Calculated properties

monoclinic ZrO2 (space group P21/c), Hg replacing Zr, charge -1, spin 1/2, about C1 symmetry, nucleus: Zr with 7 O at 2.01 to 2.33 Å, 4.67 Å from the atom with the most spin by HSE06 (remark: this charge is never the stable one) -> quadrupole coupling eQVzz/h of ⁹¹Zr 20.9 MHz, field-gradient asymmetry η 0.86, net spin on the atom (in its Voronoi cell) 0.004 electrons, net s spin on the atom (in its PAW sphere) 0.002 electrons, net p spin on the atom (in its PAW sphere) 0.001 electrons, net d spin on the atom (in its PAW sphere) 0.002 electrons
ZrHfO4 (space group Pc), Sr replacing Hf, polar orthorhombic phase, Hf and Zr in alternate (001) planes, charge -1, spin 1/2, about C1 symmetry, nucleus: Zr with 7 O at 2.01 to 2.35 Å, 2.1 Å from the atom with the most spin by PBEsol on HSE06 geometries (remark: this charge is never the stable one) -> quadrupole coupling eQVzz/h of ⁹¹Zr -12.5 MHz, net spin on the atom (in its Voronoi cell) -0.008 electrons